Formula	Space group	System	Method	M_tot per cell [μ_B]	Maximum site-projected spin moment [μ_B]
LiInPb2O6	R3	Hg substituting for In, 1 in 4	DFT-r2SCAN	1	0.171
RbCrS2O8	P-3, no. 147	Te_S defect, 1/6 substitution	mBEEF	9	2.892
Bi2O2Se	I4/mmm, no. 139	Nb_Bi defect, 1/10 substitution	r²SCAN+rVV10	1.926	0.953
Cs3IrO4	I4/mmm, no. 139	Ru_Ir defect, 1/4 substitution	DFT-PBEsol	7	0.751